Computed values

Formula & System & Method & Remark & Result \\
\hline
otherwise H-covered Si(111) & reaction SiHCl3(g) → SiCl3* + H* (dissociative adsorption) at two neighbouring top atoms (bare Si and bare Si), 1.15 nm² cell & RPBE//r2SCAN+rVV10 & r2SCAN+rVV10 missed its lab check on barriers & barrier height referenced to the adsorbed state 0.25 eV; ΔETS with reactants at infinite separation as reference 0.47 eV; activation energy of the reverse reaction 2.23 eV; overall barrier height, largest energy difference between any state and a later, higher one 0.47 eV \\
α-cristobalite SiO2(101) with 4.9 Si-H per nm² & reaction Si-H* + MoCl5 → Si-MoCl4* + HCl, 1.63 nm² cell & r2SCAN+rVV10 & this method missed its lab check on barriers & surface reaction barrier starting from the adsorbed state 1.24 eV; ΔE‡ relative to the separated reactants 0.78 eV \\
clean Si(001)-(2×1) surface & reaction GeH4(g) → GeH3* + H* (dissociative adsorption) at neighbouring atoms of two dimers in one row (bare Ge and bare Ge), 2.36 nm² cell & RPBE//r2SCAN+rVV10 & r2SCAN+rVV10 missed its lab check on barriers; a state with two lone dangling bonds may have a lower, spin-polarized form & barrier height referenced to the adsorbed state 0.56 eV; ΔETS with reactants at infinite separation as reference 0.64 eV; activation energy of the reverse reaction 1.42 eV; overall barrier height, largest energy difference between any state and a later, higher one 0.64 eV \\
β-Si₃N₄(0001) with 6.0 OH/nm² and 6.0 NH/nm² & reaction Mo(CO)6 → Mo(CO)5* + CO, 1.50 nm² cell & ωB97M-V//r2SCAN+rVV10 & r2SCAN+rVV10 missed its lab check on barriers; the slab has a lower form & surface reaction barrier starting from the adsorbed state 1.49 eV; ΔE‡ relative to the separated reactants 0.80 eV \\
Ru(0001) (clean surface) & reaction EtSH → C2H5S* + H* (by C-H scission; EtSH = ethanethiol), 1.01 nm² cell & r2SCAN+rVV10 & this method missed its lab check on barriers; a lower path may exist & surface reaction barrier starting from the adsorbed state 0.57 eV; ΔE‡ relative to the separated reactants -1.37 eV \\
bare TiN(100) slab & reaction BuNH2 → C4H10N* + H* (by C-H scission, on the surface's metal atoms; BuNH2 = butylamine), 1.16 nm² cell & rev-vdW-DF2//r2SCAN+rVV10 & r2SCAN+rVV10 missed its lab check on barriers & surface reaction barrier starting from the adsorbed state 1.77 eV; ΔE‡ relative to the separated reactants 0.59 eV \\